Computed values

r²SCAN-L gives AlAgPtRh [#216] a ΔEf of -0.23 eV per atom.
PBEsol gives NiFeZr4Sb2 [#6] a ΔEf of -0.58 eV per atom.